First-principles data

At the mBEEF level, a slab cut parallel to the (010) plane of Y$_{6}$C$_{2}$NTe$_{3}$ (about 11 Å thick ({11-20} on the underlying hexagonal axes)) shows a WF of 3.3 eV.

According to r²SCAN, the (110) surface of Mg3HfNi4 (P4/mmm) (4.3 Å film) has a WF of 3.7 eV.